{"formula": "tetragonal ScTiW2B6", "sg": "No. 109", "xc": "r2SCAN meta-GGA", "shear modulus G [GPa]": 242.8, "Young's modulus E [GPa]": 568}
{"formula": "Li2MnGeO4", "sg": "Pc", "xc": "r2SCAN meta-GGA", "magnetic moment [μ_B/atom]": 0.00}
{"formula": "NiAg7OF", "sg": "P-3m1", "xc": "r2SCAN meta-GGA", "ρ_calc [g/cc]": 9.24, "ΔE vs. competing phases [meV/atom]": 52, "E_coh [eV/atom]": 3.29, "density of states at the Fermi level [per eV per atom]": 0.19}
{"formula": "rhombohedral Ca2YTaO6", "sg": "No. 146", "xc": "r2SCAN meta-GGA", "theoretical direct band gap [eV]": 5.26}
{"formula": "orthorhombic La(CN2)F", "sg": "No. 63", "xc": "r2SCAN meta-GGA", "ΔEf [eV/atom]": -1.90}
{"formula": "orthorhombic Sc2B3C", "sg": "No. 25", "xc": "r2SCAN+rVV10", "bulk modulus [GPa]": 217}
{"formula": "Sm2CuIn3", "sg": "Pmm2", "xc": "DFT (PBEsol)", "Hubbard-I promotion energy of an f electron into empty conduction states [eV]": 5.6}
{"formula": "tetragonal Fe2RuIrAl", "sg": "No. 107", "xc": "r2SCAN meta-GGA", "ΔEf [eV/atom]": -0.40}
{"formula": "triclinic RbSbAsF7", "sg": "No. 2", "xc": "HSE06 hybrid DFT", "theoretical VBM–CBM gap [eV]": 5.58}
{"formula": "rhombohedral CsBi2O3I", "sg": "No. 160", "xc": "r2SCANh", "ΔEf [eV/atom]": -1.33}
{"formula": "tetragonal MgIn2Po4", "sg": "No. 82", "xc": "HSE06 hybrid DFT", "theoretical VBM–CBM gap [eV]": 0.90}
{"formula": "monoclinic CsRbO", "sg": "No. 11", "xc": "G₀W₀@r2SCAN", "theoretical Eg^G₀W₀ [eV]": 3.02}
{"formula": "hexagonal NaTiH4", "sg": "No. 174", "xc": "r2SCAN meta-GGA", "maximum local magnetic moment [Bohr magnetons]": 0.81, "μ_0M_s [T]": 0.24, "absolute DOS spin polarization at EF [%]": 100, "energy gain of the FM state over the most stable alternative spin configuration [meV per magnetic atom]": 7}
{"formula": "monoclinic UPdAs", "sg": "No. 12", "xc": "r2SCAN meta-GGA", "ΔE vs. competing phases [meV/atom]": 4, "density of states at the Fermi level [per eV per atom]": 0.51}
{"formula": "orthorhombic DyPdGe2", "sg": "No. 71", "xc": "DFT (PBE)", "V/N [Å^3/atom]": 19.6}
{"formula": "orthorhombic MnCl2", "sg": "No. 58", "xc": "r2SCAN+U+rVV10", "ΔEf [eV/atom]": -1.63, "experimental value": "MnCl2 (R-3m): formation enthalpy -112 kcal/mol, or -1.619 eV/atom (298 K)"}